Simulation summary

gaseous SiH3(CH2tBu), name: (neopentyl)silane
functional: binary-encounter-Bethe (BEB) theory on G0W0 levels//ωB97X-D3(BJ)
remark: not checked against measurements
total ionisation cross section σ_ion for 12 eV electrons: 0.219 Å²
total ionisation cross section σ_ion for 15 eV electrons: 2.25 Å²
total ionisation cross section σ_ion for 20 eV electrons: 6.84 Å²
total ionisation cross section σ_ion for 30 eV electrons: 13.4 Å²
total ionisation cross section σ_ion for 50 eV electrons: 18.3 Å²
total ionisation cross section σ_ion for 70 eV electrons: 19.1 Å²

gaseous AlH2Cl, name: chlorodihydridoaluminium
functional: binary-encounter-Bethe (BEB) theory on G0W0 levels//ωB97X-D3(BJ)
remark: not checked against measurements
total ionisation cross section σ_ion for 12 eV electrons: 0.0658 Å²
total ionisation cross section σ_ion for 15 eV electrons: 1.11 Å²
total ionisation cross section σ_ion for 20 eV electrons: 3.17 Å²
total ionisation cross section σ_ion for 30 eV electrons: 5.63 Å²
total ionisation cross section σ_ion for 50 eV electrons: 7.21 Å²
total ionisation cross section σ_ion for 70 eV electrons: 7.29 Å²

gaseous SnCl3(OEt), name: trichloro(ethoxo)tin
functional: binary-encounter-Bethe (BEB) theory on Hartree-Fock orbitals with an ωB97M-V threshold
remark: not checked against measurements
total ionisation cross section σ_ion for 12 eV electrons: 0.118 Å²
total ionisation cross section σ_ion for 15 eV electrons: 1.40 Å²

gaseous CoCl2(NH2), name: amidodichlorocobalt
functional: binary-encounter-Bethe (BEB) theory on Hartree-Fock orbitals with an ωB97M-V threshold
remark: not checked against measurements; Hartree-Fock's electronic state differs from DFT's, so it's rougher
total ionisation cross section σ_ion for 12 eV electrons: 0.337 Å²
total ionisation cross section σ_ion for 15 eV electrons: 1.98 Å²
total ionisation cross section σ_ion for 20 eV electrons: 4.48 Å²

gaseous InCl3(py), name: trichloro(pyridine)indium
functional: binary-encounter-Bethe (BEB) theory on G0W0 levels//ωB97X-D3(BJ)
remark: not checked against measurements
total ionisation cross section σ_ion for 12 eV electrons: 0.743 Å²
total ionisation cross section σ_ion for 15 eV electrons: 4.19 Å²
total ionisation cross section σ_ion for 20 eV electrons: 10.1 Å²
total ionisation cross section σ_ion for 30 eV electrons: 18.4 Å²
total ionisation cross section σ_ion for 50 eV electrons: 25.3 Å²
total ionisation cross section σ_ion for 70 eV electrons: 26.7 Å²

gaseous AlCl3(py), name: trichloro(pyridine)aluminium
functional: binary-encounter-Bethe (BEB) theory on Hartree-Fock orbitals with an ωB97M-V threshold
remark: not checked against measurements
total ionisation cross section σ_ion for 12 eV electrons: 0.361 Å²

gaseous CrOBr3, name: tribromooxochromium
functional: binary-encounter-Bethe (BEB) theory on Hartree-Fock orbitals with an ωB97M-V threshold
remark: not checked against measurements; its ionization threshold is unsure
total ionisation cross section σ_ion for 12 eV electrons: 0.288 Å²

gaseous Mg(OH)(hfac), name: (hexafluoroacetylacetonato)(hydroxo)magnesium
functional: binary-encounter-Bethe (BEB) theory on Hartree-Fock orbitals with an ωB97M-V threshold
remark: not checked against measurements
total ionisation cross section σ_ion for 12 eV electrons: 0.193 Å²
total ionisation cross section σ_ion for 15 eV electrons: 0.956 Å²
total ionisation cross section σ_ion for 20 eV electrons: 2.86 Å²
total ionisation cross section σ_ion for 30 eV electrons: 8.17 Å²
total ionisation cross section σ_ion for 50 eV electrons: 14.5 Å²
total ionisation cross section σ_ion for 70 eV electrons: 17.1 Å²

gaseous ZnBrI, name: bromoiodozinc
functional: binary-encounter-Bethe (BEB) theory on G0W0 levels//ωB97X-D3(BJ)
remark: not checked against measurements
total ionisation cross section σ_ion for 12 eV electrons: 0.888 Å²
total ionisation cross section σ_ion for 15 eV electrons: 3.14 Å²
total ionisation cross section σ_ion for 20 eV electrons: 6.13 Å²
total ionisation cross section σ_ion for 30 eV electrons: 9.77 Å²
total ionisation cross section σ_ion for 50 eV electrons: 12.1 Å²
total ionisation cross section σ_ion for 70 eV electrons: 12.2 Å²

gaseous ReOF3, name: trifluorooxorhenium
functional: binary-encounter-Bethe (BEB) theory on G0W0 levels//ωB97X-D3(BJ)
remark: not checked against measurements
total ionisation cross section σ_ion for 12 eV electrons: 0.105 Å²
total ionisation cross section σ_ion for 15 eV electrons: 0.353 Å²
total ionisation cross section σ_ion for 20 eV electrons: 1.84 Å²
total ionisation cross section σ_ion for 30 eV electrons: 4.72 Å²
total ionisation cross section σ_ion for 50 eV electrons: 7.68 Å²
total ionisation cross section σ_ion for 70 eV electrons: 8.89 Å²

gaseous MoO2Cl(OiPr), name: chloro(isopropoxo)dioxomolybdenum
functional: binary-encounter-Bethe (BEB) theory on G0W0 levels//ωB97X-D3(BJ)
remark: not checked against measurements
total ionisation cross section σ_ion for 12 eV electrons: 0.102 Å²
total ionisation cross section σ_ion for 15 eV electrons: 1.69 Å²
total ionisation cross section σ_ion for 20 eV electrons: 6.08 Å²
total ionisation cross section σ_ion for 30 eV electrons: 12.6 Å²
total ionisation cross section σ_ion for 50 eV electrons: 18.5 Å²
total ionisation cross section σ_ion for 70 eV electrons: 20.1 Å²

gaseous LaCl3(C2H4), name: trichloro(ethylene)lanthanum
functional: binary-encounter-Bethe (BEB) theory on G0W0 levels//ωB97X-D3(BJ)
remark: not checked against measurements
total ionisation cross section σ_ion for 12 eV electrons: 0.567 Å²
total ionisation cross section σ_ion for 15 eV electrons: 3.86 Å²
total ionisation cross section σ_ion for 20 eV electrons: 8.80 Å²
total ionisation cross section σ_ion for 30 eV electrons: 15.3 Å²
total ionisation cross section σ_ion for 50 eV electrons: 20.4 Å²
total ionisation cross section σ_ion for 70 eV electrons: 21.1 Å²

gaseous WCl5(NH2), name: amidopentachlorotungsten
functional: binary-encounter-Bethe (BEB) theory on G0W0 levels//ωB97X-D3(BJ)
remark: not checked against measurements
total ionisation cross section σ_ion for 12 eV electrons: 0.603 Å²
total ionisation cross section σ_ion for 15 eV electrons: 3.87 Å²
total ionisation cross section σ_ion for 20 eV electrons: 10.1 Å²
total ionisation cross section σ_ion for 30 eV electrons: 18.1 Å²
total ionisation cross section σ_ion for 50 eV electrons: 24.2 Å²
total ionisation cross section σ_ion for 70 eV electrons: 25.1 Å²

gaseous CH2=C=CH2, name: allene
functional: binary-encounter-Bethe (BEB) theory on G0W0 levels//ωB97X-D3(BJ)
remark: not checked against measurements
total ionisation cross section σ_ion for 12 eV electrons: 0.435 Å²
total ionisation cross section σ_ion for 15 eV electrons: 1.18 Å²
total ionisation cross section σ_ion for 20 eV electrons: 2.78 Å²
total ionisation cross section σ_ion for 30 eV electrons: 5.20 Å²
total ionisation cross section σ_ion for 50 eV electrons: 7.14 Å²
total ionisation cross section σ_ion for 70 eV electrons: 7.50 Å²

gaseous CHF=CF, name: 1,2-difluorovinyl radical
functional: binary-encounter-Bethe (BEB) theory on G0W0 levels//ωB97X-D3(BJ)
remark: not checked against measurements
total ionisation cross section σ_ion for 12 eV electrons: 0.119 Å²
total ionisation cross section σ_ion for 15 eV electrons: 0.468 Å²
total ionisation cross section σ_ion for 20 eV electrons: 1.30 Å²
total ionisation cross section σ_ion for 30 eV electrons: 3.17 Å²
total ionisation cross section σ_ion for 50 eV electrons: 5.15 Å²
total ionisation cross section σ_ion for 70 eV electrons: 5.90 Å²

gaseous BMe2(OAc), name: (acetato)dimethylborane
functional: binary-encounter-Bethe (BEB) theory on G0W0 levels//ωB97X-D3(BJ)
remark: not checked against measurements
total ionisation cross section σ_ion for 12 eV electrons: 0.116 Å²
total ionisation cross section σ_ion for 15 eV electrons: 1.30 Å²
total ionisation cross section σ_ion for 20 eV electrons: 4.64 Å²
total ionisation cross section σ_ion for 30 eV electrons: 9.92 Å²
total ionisation cross section σ_ion for 50 eV electrons: 14.5 Å²
total ionisation cross section σ_ion for 70 eV electrons: 15.7 Å²

gaseous AuCl, name: gold monochloride
functional: binary-encounter-Bethe (BEB) theory on Hartree-Fock orbitals with an ωB97M-V threshold
remark: not checked against measurements; its ionization threshold is unsure
total ionisation cross section σ_ion for 12 eV electrons: 0.540 Å²

gaseous FeBr2, name: iron dibromide
functional: binary-encounter-Bethe (BEB) theory on Hartree-Fock orbitals with an ωB97M-V threshold
remark: not checked against measurements
total ionisation cross section σ_ion for 12 eV electrons: 0.307 Å²

gaseous NHCl2, name: dichloroamine
functional: binary-encounter-Bethe (BEB) theory on G0W0 levels//ωB97X-D3(BJ)
remark: not checked against measurements
total ionisation cross section σ_ion for 12 eV electrons: 0.162 Å²
total ionisation cross section σ_ion for 15 eV electrons: 1.18 Å²
total ionisation cross section σ_ion for 20 eV electrons: 3.22 Å²
total ionisation cross section σ_ion for 30 eV electrons: 6.10 Å²
total ionisation cross section σ_ion for 50 eV electrons: 8.52 Å²
total ionisation cross section σ_ion for 70 eV electrons: 9.00 Å²

gaseous TiCl3(dmae), name: trichloro(2-dimethylaminoethoxo)titanium
functional: binary-encounter-Bethe (BEB) theory on Hartree-Fock orbitals with an ωB97M-V threshold
remark: not checked against measurements
total ionisation cross section σ_ion for 12 eV electrons: 0.314 Å²
total ionisation cross section σ_ion for 15 eV electrons: 2.39 Å²
total ionisation cross section σ_ion for 20 eV electrons: 7.73 Å²
total ionisation cross section σ_ion for 30 eV electrons: 15.8 Å²
total ionisation cross section σ_ion for 50 eV electrons: 23.0 Å²
total ionisation cross section σ_ion for 70 eV electrons: 24.8 Å²

gaseous ZnH(OH), name: hydrido(hydroxo)zinc
functional: binary-encounter-Bethe (BEB) theory on G0W0 levels//ωB97X-D3(BJ)
remark: not checked against measurements
total ionisation cross section σ_ion for 12 eV electrons: 0.0934 Å²
total ionisation cross section σ_ion for 15 eV electrons: 0.671 Å²
total ionisation cross section σ_ion for 20 eV electrons: 1.71 Å²
total ionisation cross section σ_ion for 30 eV electrons: 3.29 Å²
total ionisation cross section σ_ion for 50 eV electrons: 4.81 Å²
total ionisation cross section σ_ion for 70 eV electrons: 5.34 Å²

gaseous OsOF3, name: trifluorooxoosmium
functional: binary-encounter-Bethe (BEB) theory on G0W0 levels//ωB97X-D3(BJ)
remark: not checked against measurements
total ionisation cross section σ_ion for 12 eV electrons: 0.0512 Å²
total ionisation cross section σ_ion for 15 eV electrons: 0.351 Å²
total ionisation cross section σ_ion for 20 eV electrons: 1.84 Å²
total ionisation cross section σ_ion for 30 eV electrons: 4.79 Å²
total ionisation cross section σ_ion for 50 eV electrons: 7.83 Å²
total ionisation cross section σ_ion for 70 eV electrons: 9.04 Å²

gaseous Hf(NCO)4, name: tetrakis(isocyanato)hafnium
functional: binary-encounter-Bethe (BEB) theory on G0W0 levels//ωB97X-D3(BJ)
remark: not checked against measurements
total ionisation cross section σ_ion for 12 eV electrons: 0.142 Å²
total ionisation cross section σ_ion for 15 eV electrons: 1.73 Å²
total ionisation cross section σ_ion for 20 eV electrons: 5.56 Å²
total ionisation cross section σ_ion for 30 eV electrons: 12.3 Å²
total ionisation cross section σ_ion for 50 eV electrons: 18.9 Å²
total ionisation cross section σ_ion for 70 eV electrons: 21.1 Å²